Computed values

[r2SCAN] GaN [P63mc], ordered alloy with scandium at a site fraction x = 1/4 on the gallium sublattice, wurtzite phase, neutral Ga3ScN4 cell with P3m1 symmetry, Sc ordered in complete (0001) layers, under uniaxial tensile stress along [0001]: Sc-N bond length (most elongated bond of this type) under a tensile strain of 0% = 2.133 Å, Sc-N bond length (most elongated bond of this type) under a tensile strain of 1% = 2.145 Å, Sc-N bond length (most elongated bond of this type) under a tensile strain of 2.5% = 2.165 Å, Sc-N bond length (most elongated bond of this type) under a tensile strain of 5% = 2.206 Å, Sc-N bond length (most elongated bond of this type) under a tensile strain of 7.5% = 2.258 Å, Sc-N bond length (most elongated bond of this type) under a tensile strain of 10% = 2.319 Å